Calculated properties

With PBE, we obtain for tetragonal Zr3TiO8 (space group P-4m2) a volume of 11.2 Å³/atom.